Computed values

C11H4O3S2 (P21) was studied in r2SCAN+rVV10, where its average Bader volume of C equals 9.4 Å3, its average Bader volume of H equals 6.2 Å3, its average Bader volume of O equals 17.8 Å3 and its average Bader volume of S equals 22.3 Å3.

Ta3Te4Se2 (P3m1) was studied in r2SCAN+rVV10, where its average Bader volume of Ta equals 15.4 Å3, its average Bader volume of Te equals 33.0 Å3 and its average Bader volume of Se equals 30.1 Å3.

TaSrTlS4 (P21/m) was studied in r2SCAN+rVV10, where its average Bader volume of Tl equals 31.2 Å3, its average Bader volume of Sr equals 19.2 Å3, its average Bader volume of Ta equals 14.1 Å3 and its average Bader volume of S equals 33.0 Å3.

ZrK2I2Br4 (C2/m) was studied in r2SCAN+rVV10, where its average Bader volume of K equals 23.4 Å3, its average Bader volume of Zr equals 13.1 Å3, its average Bader volume of I equals 49.2 Å3 and its average Bader volume of Br equals 39.6 Å3.